SiBrI2* → SiI2* + Br* on Si-terminated TiSi(210) (b < c < a) was studied in harmonic transition-state theory on rev-vdW-DF2 (remark: this method missed its lab check on barriers; a bond is so stretched that an adsorbate may be little more than its pieces; no saddle was found on the path), where its log10 of the backward rate constant in site⁻¹ s⁻¹ at 300 °C and unit coverages equals 9.9.
A Ga atom (neighbours O at 1.87, 1.88, 1.95 and 2.01 Å; H at 2.12 Å; nearest metal Ga at 2.63 Å; 1.9 Å from the defect) at an O vacancy holding one H (charge 0; as H on metal; the missing O was bonded to 3 Ga; nearest metals Ga at 1.7 Å, Ga at 1.9 Å, Ga at 2.1 Å, Ga at 2.8 Å and Ga at 3.1 Å) in amorphous Ga2O3 was studied in r2SCAN meta-GGA (remark: not checked against measurements; a learned potential made the glass; this method's Ga and In couplings were 30 to 70% too small in two measured radicals; the isotropic part lacks core polarization; this form is never the stable one in HSE06), where its isotropic component of the ⁶⁹Ga hyperfine coupling tensor equals 1217 MHz, its smallest-magnitude ⁶⁹Ga A-tensor principal value equals 1181 MHz, its principal ⁶⁹Ga hyperfine coupling constant of intermediate magnitude equals 1185 MHz and its principal ⁶⁹Ga hyperfine coupling constant of largest magnitude equals 1283 MHz.
The etch reaction Mo(s) + 3 CO(g) → Mo(CO)3(g) of bulk Mo (space group Im-3m) was studied in RPBE//r2SCAN+rVV10 (remark: only r2SCAN+rVV10 has a lab check's verdict), where its overall reaction energy, normalised to the number of atoms removed equals -0.04 eV.
Within r2SCAN+rVV10, wurtzite GaN with 2.08% of the anions replaced by As (variable-cell relaxation to zero stress, Ga48N47As supercell, single-domain state) is found to have an e33^clamped-ion of -0.87 C/m2, a piezoelectric tensor component e33, internal-displacement contribution of 1.62 C/m2 and a clamped-ion elastic constant C33 of 455 GPa.
Within scalar-relativistic PBE0, the isolated neutral Ga–Ag diatomic system (pair energy minus the sum of the isolated-atom energies, lowest state found) (remark: not checked against measurements) is found to have a pair interaction energy at an interatomic distance of 1.3 Å of 40.43 eV, a pair interaction energy at an interatomic distance of 1.4 Å of 25.25 eV, a pair interaction energy at an interatomic distance of 1.5 Å of 15.49 eV, a pair interaction energy at an interatomic distance of 1.6 Å of 9.231 eV, a pair interaction energy at an interatomic distance of 1.8 Å of 2.560 eV and a pair interaction energy at an interatomic distance of 2 Å of -0.242 eV.
The reaction N-H* + AlCl3 → N-AlCl2* + HCl (first ligand exchange) on β-Si3N4(0001) with 6.0 surface NH2 and 6.0 surface NH species per square nanometre (lateral cell area of 1.50 nm²) was studied in HSE06-D3(BJ)//r2SCAN+rVV10 (remark: r2SCAN+rVV10 missed its lab check on barriers; the saddle may be that of another motion), where its Ea (relative to the adsorbed state) equals 1.39 eV, its transition state energy with respect to the isolated reactants equals -1.17 eV, its backward barrier from an intermediate equals 0.29 eV and its energetic span of the reaction path, desorption included (largest rise from any state to a later one) equals 1.76 eV.
the gas-phase reaction TiPh(OMe)3 → Ti(OMe)3 + Ph was studied in a collision-limit estimate on PBE0-D3(BJ) (remark: not checked against measurements), where its log10 k∞ (s⁻¹), upper bound, 200 °C equals -9.4, its log10 k∞ (s⁻¹), upper bound, 300 °C equals -4.2 and its log10 k∞ (s⁻¹), upper bound, 400 °C equals -0.5.
The reaction H* + H* → H2(g) (recombinative desorption) at the two atoms of one dimer (Ge-H and Ge-H) on H-terminated Ge(001)-(2×1) under −1.5% in-plane strain (lateral cell area of 2.48 nm²) was studied in HSE06-D3(BJ)//r2SCAN+rVV10 (remark: not checked against measurements), where its overall reaction energy, products separated equals 1.40 eV, its ΔEr to the adsorbed product state, prior to desorption equals 1.31 eV and its product desorption energy equals 0.09 eV.
Within HSE06 on r2SCAN geometries, an O atom (bonded to 1 In, 1 Ga and 1 Zn; 2.22 Å from the defect) at an O vacancy (charge +2; the missing O was bonded to 3 In and 1 Zn; nearest metals Zn at 2.1 Å, In at 2.2 Å, In at 2.8 Å, In at 2.9 Å and Ga at 3.1 Å) in amorphous mixed oxide of indium, gallium and zinc in the atomic proportions 2:1:1 (remark: such values missed their lab check; a learned potential made the glass; includes a lasting rearrangement of the glass) is found to have a ¹⁷O QCC (C_Q) of 4.17 MHz.
the gas-phase reaction P(NHMe)3 → P(NHMe)2 + NHMe was studied in PBE0-D3(BJ) (remark: not checked against measurements), where its bond-breaking enthalpy at 298 K equals 307.0 kJ/mol and its reaction entropy ΔSr (298 K, 1 bar) equals 189 J/(mol K).
The etch step (*O)SiF3 + FNO(g) → *ONO + SiF4(g) (FNO breaking the last Si-O back bond; once the site has reacted with 2 HF) on α-cristobalite SiO2(101) slab terminated with F at an areal density of 4.9 nm⁻² (1.63 nm² slab model) was studied in HSE06-D3(BJ)//r2SCAN+rVV10 (remark: r2SCAN+rVV10 missed its lab check on barriers; a lower path may exist), where its forward barrier from the adsorbed state equals 0.79 eV, its barrier height relative to the separated reactants equals 0.39 eV and its backward activation energy Ea,b (adsorbed products as reference) equals 0.59 eV.
Within PBE0-D3(BJ)//ωB97X-D3(BJ), the gas-phase dissociative ionization e⁻ + GeBr2 → GeBr⁺ + Br + 2 e⁻ (remark: not checked against measurements) is found to have a thermodynamic threshold energy at 0 K of 10.80 eV.